compound & space group & system & method & remark & result \\
\hline
Cu$_6$SnSb & Pmm2 & -1.5% strain applied along the [001] axis & PBE+D3 & doubtful & energy relative to the unstrained cell 0.927 meV/atom \\
TaPbSe$_2$ & P$\bar{6}$m2 & -1% strain applied along the [11$\bar{2}$0] axis & DFT-LDA & doubtful & energy relative to the unstrained cell 0.827 meV/atom \\
InAlN$_2$ & P3m1 & -0.5% (0001) biaxial strain & GGA-PBEsol & - & energy relative to the unstrained cell 0.689 meV/atom; mean in-plane stress, positive in tension -1.611 GPa \\
tetragonal zirconium oxide & - & +2% (110) biaxial strain & rigid-ion Morse (force field) & doubtful & energy relative to the unstrained cell 19.66 meV/atom; mean in-plane stress, positive in tension 13.80 GPa \\